Calculated properties

When tetragonal P42/nmc HfO2 with Al and P substituting 3.12% and 3.12% of the cations, respectively (stress-free, one quasi-random Hf30AlPO64 cell) is calculated with r²SCAN+rVV10 (remark: the tetragonal cell is distorted, and is tetragonal only on average), the ECN of O is 3.1 and the mean bond length around O is 2.078 Å.